{"formula": "single adatom of Ru at a step of type A (square microfacet) on Ru(0001), its edge row having Ge in every third site", "xc": "PBEsol", "remark": "the same calculation in r2SCAN+rVV10 missed its lab check on barriers; functionals disagree on its spin; the added element's arrangement is assumed", "hop barrier on the terrace at the top of the step [eV]": 0.733, "hop barrier for an adatom attached at the step's foot, moving along the step [eV]": 1.571, "downhill hopping barrier across the step, from the upper edge [eV]": 0.930, "excess energy of the hop-down transition state over the terrace-hop transition state [eV]": 0.418, "E_ex for descent of the step (from the upper edge) [eV]": 0.409, "E_ES (exchange), descent saddle relative to terrace saddle [eV]": -0.103}
{"formula": "dissociative electron attachment to gas-phase ScI2(OH) forming OH⁻ and ScI2", "xc": "ωB97M-V//ωB97X-D3(BJ)", "remark": "not checked against measurements; unsure, as CCSD(T) disagrees", "thermochemical threshold E_th(0 K) [eV]": 3.60}
{"formula": "a free-standing (-111) film of 5 cation layers cut from monoclinic (P21/c) Hf0.5Zr0.5O2", "case": "Hf and Zr in alternate planes, with 4 × (O added as a peroxide) on each face per 44 Å² cell", "xc": "r²SCAN+rVV10", "remark": "not checked against measurements", "mean bond length of peroxide O bound to 2 cations (at the face with the lower vacuum level) [Å]": 2.17, "mean Bader charge of peroxide O bound to 2 cations (at the face with the lower vacuum level) [e]": -0.64, "mean bond length of peroxide O bound to 3 cations (at the face with the lower vacuum level) [Å]": 2.22, "mean Bader charge of peroxide O bound to 3 cations (at the face with the lower vacuum level) [e]": -0.73}
{"formula": "AlClI2* → AlI2* + Cl* on the Al-terminated θ-CuAl2(001) surface", "xc": "RPBE//rev-vdW-DF2", "barrier height from the adsorbed reactant to the transition state [eV]": 0.34, "apparent activation barrier, referenced to the gas-phase reactant [eV]": -0.95}
{"formula": "bare cobalt(0001)", "case": "Hf(NO3)4 adsorbed, 0.84 nm² cell", "xc": "optB88-vdW//r²SCAN+rVV10", "remark": "not checked against measurements; a lower, reacted state exists", "adsorption energy for molecular (undissociated) adsorption, negative if favorable [eV]": -2.33}
{"formula": "amorphous SiO2 with 4.1×10¹⁴ OH/cm²", "case": "reaction O-H* + RuO4 → O-RuO3(OH)* at a full inhibitor layer of butylphosphonic acid (bound by BuPO3H2 + OH* → PC4H10O3* + H2O; 3.4 per nm²), less one molecule per cell,, 1.45 nm² cell", "xc": "HSE06-D3(BJ)//r²SCAN+rVV10", "remark": "not checked against measurements; one patch of a glass that a learned potential made; the slab has a lower form", "ΔE_rxn (separated reactants → adsorbed products) [eV]": 0.71}
{"formula": "H-terminated Si(100)-(2×1) (one H per dimer atom)", "case": "etch step H(g) → H (on the site's neighbour Si), with none of the surface's bonds parted (the first reaction of H• near the Si-Si back bond of (*O)(*Si)(*SiH)SiH; O inserted in one of its back bonds), 1.18 nm² cell", "xc": "HSE06-D3(BJ)//r²SCAN+rVV10 with a ωB97M-V cluster correction", "remark": "not checked against measurements", "ΔE (separated reactants → product) [eV]": -0.70}
{"formula": "Cl-modified Cu(111) (4.6 Cl nm⁻² added to the bare surface)", "case": "recoil ejection of Cl from the surface, kick along the outward normal to the Cl atom, which has 3 Cl-Cu bonds to the surface and is outermost, 0.66 nm² cell at 0 K", "xc": "r²SCAN+rVV10 on r²SCAN geometries", "remark": "the same calculation in r2SCAN missed its lab check on differences between elements' cohesive energies", "neutral Cl removal energy at frozen geometry [eV]": 3.64}
{"formula": "non-crystalline In–Ga–Zn oxide with [In]:[Ga]:[Zn] = 2:1:1", "case": "O atom (of a hydroxyl; neighbours Ga at 1.87 Å (which has 4 O), In at 2.15 Å (4 O); H at 1.007 Å; 1.01 Å from the defect) at an O vacancy holding two H (charge +2; as one H on metal and a hydroxyl; the missing O was bonded to 1 In, 1 Ga and 2 Zn; nearest metals In at 1.8 Å, Zn at 2.0 Å, Zn at 2.2 Å, Ga at 2.4 Å and Zn at 3.6 Å)", "xc": "LAK on r²SCAN geometries", "remark": "such values missed their lab check; a learned potential made the glass", "¹⁷O quadrupole coupling C_Q (eQV_zz/h) [MHz]": 6.15, "asymmetry parameter η of the electric field gradient tensor": 0.47}
{"formula": "zincblende Ge0.5Si0.5", "case": "W_Si defect", "xc": "r2SCAN", "Bader charge of the W atom in charge state 0 [e]": 0.55}
{"formula": "dissociative electron capture by gaseous AsH(NH2) to form the AsH⁻ anion and neutral NH2", "xc": "B2GP-PLYP-D3(BJ)//ωB97X-D3(BJ)", "remark": "not checked against measurements", "thermochemical threshold E_th(0 K) [eV]": 1.74}
{"formula": "wurtzite Al0.67Sc0.33N with Mg on 8.33% of the cation sites and Si on 8.33% of the cation sites", "case": "stress-free, one quasi-random Al24Sc16Si4Mg4N48 cell", "xc": "r2SCAN", "basal-plane static dielectric constant at fixed strain": 9.65, "c-axis static dielectric constant, strain-clamped": 13.28}
{"formula": "clean (110) surface of tungsten", "case": "surface W atom (bonded to H and 10 W, and to Si of the adsorbate; 0.1 Å above the adsorbate-free surface's top heavy atom; one of 4 alike) beside reacted Si2H6 (split into 2 × SiH3 (on W)), coverage 0.88 per nm²", "xc": "r²SCAN on r²SCAN+rVV10 geometries", "remark": "other products may be lower", "atoms-in-molecules (AIM) charge on W in the ground state [e]": 0.15, "Bader atomic charge q(W) in the core-hole final state, hole charge counted [e]": -0.49}
{"formula": "NH2/NH-terminated amorphous Si3N4 (4.3 NH2/nm², 4.3 NH/nm²)", "case": "tricarbonyl(2,3-dimethylbutadiene)ruthenium adsorbed, 1.16 nm² cell", "xc": "optB88-vdW//r²SCAN+rVV10", "remark": "not checked against measurements; one patch of a glass that a learned potential made; the slab has a lower form", "adsorption energy for molecular (undissociated) adsorption, negative if favorable [eV]": -0.92}
{"formula": "bare molybdenum(110)", "case": "reaction EtOH → OEt* + H* (by O-H scission; EtOH = ethanol), 1.12 nm² cell, gas at 10 Pa", "xc": "transition-state theory on optB88-vdW//r²SCAN+rVV10", "remark": "r2SCAN+rVV10 missed its lab check on sticking probabilities", "E_a(from adsorbed state, 250 °C) in the Arrhenius rate law [eV]": 0.11, "log10[k(250 °C)/s⁻¹] for the adsorbed precursor state reacting": 12.0, "decadic logarithm of the reverse reaction rate constant, k in s⁻¹, at 250 °C": -3.9, "lg of the reactive collision probability at the surface at 250 °C": 0.0}
{"formula": "amorphous TiO2 with 4.1 OH per nm²", "case": "reaction O-H* + Ru(tmm)(CO)3 → O-Ru(CO)3(tmm·H)* (Ru(tmm)(CO)3 = tricarbonyl(trimethylenemethane)ruthenium) at a full inhibitor layer of bis(dimethylamino)dimethylsilane (bound by SiMe2(NMe2)2 + H* → SiC4H12N* + C2H7N; 2.0 per nm²), 1.46 nm² cell", "xc": "HSE06-D3(BJ)//r²SCAN+rVV10", "remark": "not checked against measurements; an unconfirmed saddle; one patch of a glass that a learned potential made", "transition-state energy referenced to the reactants at infinite separation [eV]": 0.91, "E_TS − E_IS, with the adsorbed state as initial state (IS) [eV]": 1.58, "change in transition-state energy due to the inhibitor (inhibited − uninhibited, most favorable site on each) [eV]": 0.69}
{"formula": "gas-phase reaction BiH2(vinyl) → BiH + C2H4", "xc": "PBE0-D3(BJ)", "remark": "not checked against measurements; the products need a change of spin", "enthalpy of activation at 298 K (one step) [kJ/mol]": 107.4, "activation entropy ΔS‡ at T = 298 K and p = 1 bar for a single step [J/(mol K)]": -3}
{"formula": "hafnium oxide", "sg": "P42/nmc", "case": "Sc_Hf defect", "xc": "r²SCAN with HSE06 band edges", "remark": "less sure for a partly filled d or f shell; the host's gap may be too narrow; this method missed its lab check", "(+1/-1) thermodynamic transition level above the valence band edge [eV]": 1.31, "(+1/-1) thermodynamic transition level below the conduction band edge [eV]": 5.06}
{"formula": "amorphous In-Ga-O with In:Ga = 1:5", "case": "H atom (neighbours Ga at 2.18 Å (which has 4 O); nearest O at 2.31 and 2.44 Å) with the most spin in its sphere at interstitial H (charge 0; as H on metal; nearest metals Ga at 2.2 Å, In at 2.8 Å, Ga at 2.8 Å, Ga at 3.0 Å and Ga at 3.1 Å)", "xc": "HSE06 on r²SCAN geometries", "remark": "a learned potential made the glass; the structure isn't a minimum in HSE06; this form is never the stable one in HSE06", "¹H Fermi contact hyperfine coupling [MHz]": 1305, "smallest-magnitude principal value of the ¹H hyperfine tensor [MHz]": 1301, "second-strongest principal hyperfine coupling to the hydrogen-1 nucleus [MHz]": 1303, "largest-magnitude principal value of the ¹H hyperfine tensor [MHz]": 1312}
{"formula": "a Si dangling bond (backed by three O) with added Cl near the interface of SiO2 on the polar faces of 4H-SiC", "case": "4.6 Å into the amorphous SiO2 from interface 1, the Si face, (0001), of 4H-SiC against SiO2", "xc": "HSE06", "remark": "one site in one model; shallow levels aren't counted; a lower structure may be missing", "charge state of lowest formation energy for E_F from E_v to E_c of 4H-SiC [e]": 0.00}
{"formula": "formation of [Ru(C8H5O4)(OH)(H2O)4]⁺ and H2O from [Ru(H2O)6]³⁺ and C8H4O4²⁻ in aqueous solution", "case": "ligand, in any protonation state: phthalate", "xc": "LC-ωPBE-D3(BJ)/SMD//B3LYP-D4 with no outer waters", "remark": "the same calculation in ωB97M-V/SMD missed its lab check; the method's mean absolute error on like measurements is 8.8 log units", "log10 K_assoc at T = 25 °C": 23.4}
{"formula": "neutral Xe atom interacting with a neutral Ba atom in vacuum", "case": "lowest electronic state found, relative to the separate atoms", "xc": "scalar-relativistic r²SCAN", "remark": "not checked against measurements", "interaction energy ΔE_int at 0.8 Å [eV]": 818.5, "interaction energy ΔE_int at 0.9 Å [eV]": 533.1, "interaction energy ΔE_int at 1 Å [eV]": 356.4, "interaction energy ΔE_int at 1.1 Å [eV]": 247.5, "interaction energy ΔE_int at 1.2 Å [eV]": 176.9, "interaction energy ΔE_int at 1.3 Å [eV]": 128.9}
{"formula": "dissociative electron attachment to gas-phase Co(SiCl3)(CO) forming SiCl3⁻ and Co(CO)", "xc": "PBE0-D3(BJ)//ωB97X-D3(BJ)", "remark": "not checked against measurements", "thermochemical threshold E_th(0 K) [eV]": 0.21}
{"formula": "monoclinic (P21/c) ZrO2 with In on 6.25% of the cation sites and compensating vacancies on 1.56% of the O sites", "case": "clamped to the polar phase's (001) plane at 0% biaxial strain, in its own lowest orientation, one quasi-random Zr30In2O63 cell", "xc": "r²SCAN+rVV10", "average QTAIM atomic charge of In [e]": 1.99, "average QTAIM atomic charge of Zr [e]": 2.68, "average QTAIM atomic charge of O [e]": -1.34}
{"formula": "amorphous InGaZnO4", "case": "O atom (bonded to 1 In and 3 Zn; 3.86 Å from the defect) at an O vacancy holding one H (charge -1; as H on metal; the missing O was bonded to 1 Ga and 2 Zn; nearest metals Ga at 1.7 Å, Zn at 1.9 Å, Zn at 2.1 Å, Ga at 3.2 Å and Ga at 3.6 Å)", "xc": "r2SCAN", "remark": "not checked against measurements; a learned potential made the glass; it may ionize in a larger cell; metals trap two of the electrons, and in HSE06 such forms are almost never as stable as charge +1; without the cell's charged background, about 0.2 eV higher per unit of positive charge; with the core hole its sign may differ", "initial-state contribution to the O 1s binding energy shift from the average over O atoms in the defect-free film [eV]": 0.11, "initial-state contribution to the O 1s binding energy shift, referenced to the same atom with no defect present [eV]": 0.01}
{"formula": "CuAl", "sg": "C2/m", "case": "Ru_Al defect, the 4i Al site whose nearest neighbor is Cu at 2.43 Å, cell with β = 125°", "xc": "PBEsol", "remark": "not checked against measurements", "E_f − E_f,min for Ru sites, Cu-rich limit bounded by zero native defect formation energy [eV]": 1.66, "E_f − E_f,min for Ru sites, Al-rich limit bounded by zero native defect formation energy [eV]": 2.59, "E_f − E_f,min for Ru sites at mid-range chemical potentials [eV]": 2.13}
{"formula": "wurtzite Ga0.75Sc0.25N with La on 4.17% of the cation sites", "case": "stress-free, one quasi-random Ga34Sc12La2N48 cell, uniform polarization reversal through the layered hexagonal structure", "xc": "PBEsol", "remark": "the same calculation in r2SCAN+rVV10 missed its lab check; real films switch at far lower fields", "E_c,int from the path's maximum slope, forward direction [MV/cm]": 22.7, "backward-switching intrinsic E_c, from the steepest gradient of the energy–polarization path [MV/cm]": 22.8}
{"formula": "gaseous TiCl3(OCH2CF3)⁻", "case": "doublet, anion of: trichloro(2,2,2-trifluoroethoxo)titanium", "xc": "ωB97X-D3(BJ)", "zero point energy (ZPE) [eV]": 1.382}
{"formula": "non-crystalline In–Ga–Zn oxide with [In]:[Ga]:[Zn] = 3:2:1", "case": "Ga atom (bonded to 4 O at 1.83 to 1.89 Å), defect-free, quenched sample 2", "xc": "r2SCAN", "remark": "such values missed their lab check; a learned potential made the glass", "C_Q(⁷¹Ga) [MHz]": 9.1, "asymmetry parameter η of the electric field gradient tensor": 0.65}
{"formula": "adsorbed Cu cluster of size n = 4 on Ir(111)", "case": "lowest form found, unreacted with the surface", "xc": "r²SCAN+rVV10", "remark": "this method missed its lab check", "−E_form per atom of the adsorbed cluster, relative to isolated adatoms (positive = stable) [eV]": 0.23, "ΔE for detaching one adatom to infinite separation on the surface [eV]": 0.33, "energy per metal atom referenced to the bulk phase of the metal [eV]": 0.25, "E_b = (E_slab + n E_atom − E_cluster/slab)/n [eV]": 3.89, "dissociation energy into adsorbed 2-atom and 2-atom clusters [eV]": 0.61}
{"formula": "clean strained-Si (001) surface (2×1, +1.5% in-plane strain)", "case": "reaction In (second layer) + Si (top layer) → In (top layer) + Si (second layer) (direct exchange between the top two layers; the two bonded atoms swap places directly, with no adatom or vacancy to help), 2.44 nm² cell", "xc": "HSE06-D3(BJ)//r²SCAN+rVV10", "remark": "not checked against measurements", "barrier height [eV]": 1.34, "E_a,rev [eV]": 1.99}
{"formula": "adsorbed RuI3 on Al-terminated RuAl(100)", "xc": "r²SCAN+rVV10//rev-vdW-DF2", "remark": "the same calculation in rev-vdW-DF2 missed its lab check; some starts fell apart, so it may be short-lived", "adsorption energy E_ads (negative = bound) [eV]": -5.28, "E_f [reference phases: Ru(s), HI(g), H2(g)] [eV]": -3.98}